ScInS2 (P63/mmc) by PBEsol+D3(BJ)-ATM → Voigt–Reuss–Hill shear modulus 37.82 GPa, Young's modulus E in the Hill approximation 93.34 GPa, second-order elastic constant C11 102.7 GPa, second-order elastic constant C12 30.88 GPa, second-order elastic constant C13 33.13 GPa
IrRhIn2 (Fm-3m) by PET-MAD-S 1.6 (machine-learned potential) → Voigt–Reuss–Hill shear modulus 44.39 GPa, Young's modulus E in the Hill approximation 121.6 GPa, second-order elastic constant C11 179.4 GPa, second-order elastic constant C12 144.4 GPa, second-order elastic constant C44 81.26 GPa, polycrystalline Poisson's ratio ν (Hill average) 0.370
Zn4GaAl (Pmmm) by PET-OMat-S (machine-learned potential) → Voigt–Reuss–Hill shear modulus 13.38 GPa, Young's modulus E in the Hill approximation 37.40 GPa, polycrystalline Poisson's ratio ν (Hill average) 0.397, longitudinal wave speed c_L in a polycrystal 3.572 km s⁻¹, transverse sound velocity v_t of the polycrystalline aggregate 1.475 km s⁻¹, Debye temperature from elastic constants 196.7 K
Zn5SSe3Te (R3m) by Stillinger-Weber (force field) → Voigt–Reuss–Hill shear modulus 33.18 GPa, Young's modulus E in the Hill approximation 87.54 GPa, second-order elastic constant C11 144.7 GPa, second-order elastic constant C12 66.92 GPa, second-order elastic constant C13 50.03 GPa, second-order elastic constant C33 113.0 GPa
MgScCuAg3 (R3m) by PET-OMat-S (machine-learned potential) → Voigt–Reuss–Hill shear modulus 30.11 GPa, Young's modulus E in the Hill approximation 80.23 GPa, highest zone-center phonon frequency of the computed cell 259.6 cm^-1, mixing energy relative to MgScCu4 and MgScAg4 in the F-43m structure 19.71 meV atom⁻¹, polycrystalline Poisson's ratio ν (Hill average) 0.332, longitudinal wave speed c_L in a polycrystal 4.175 km s⁻¹
TaNb3C2P2 (P3m1) by PET-MAD-S 1.6 (machine-learned potential) → Voigt–Reuss–Hill shear modulus 121.0 GPa, Young's modulus E in the Hill approximation 303.9 GPa, second-order elastic constant C11 322.4 GPa, second-order elastic constant C12 125.8 GPa, second-order elastic constant C13 149.5 GPa, second-order elastic constant C33 376.2 GPa
Hf2CB (I4_1/amd) by SevenNet-l3i5 (machine-learned potential) → Voigt–Reuss–Hill shear modulus 133.9 GPa, Young's modulus E in the Hill approximation 332.9 GPa, second-order elastic constant C11 510.7 GPa, second-order elastic constant C12 84.17 GPa, second-order elastic constant C13 60.80 GPa, second-order elastic constant C33 506.6 GPa
Cr3Si-type Nb3Pt by PET-OMAD-S (machine-learned potential) → Voigt–Reuss–Hill shear modulus 75.51 GPa, Young's modulus E in the Hill approximation 200.9 GPa, second-order elastic constant C11 343.0 GPa, second-order elastic constant C12 124.8 GPa, second-order elastic constant C44 58.79 GPa, polycrystalline Poisson's ratio ν (Hill average) 0.331